Simulation summary

organosilicate glass (SiCOH) with CH3/Si = 2/3 (Si27C18O45H54 model), reaction Si-CH3 + HF → Si-F + CH4 of one molecule with one Si-CH3 bond, before exposure to the molecule, at one typical 1.84 Å bond joining the target Si (neighbors: 3 O, 1 C) to the leaving C (neighbors: 3 H, 1 Si, angles to this bond 110°, 111° and 111°) | r2SCAN+rVV10 (remark: the glass is a bond-switching model) | Bader effective charge of the Si being attacked: 3.15 e | Bader effective charge of the departing C atom: -0.79 e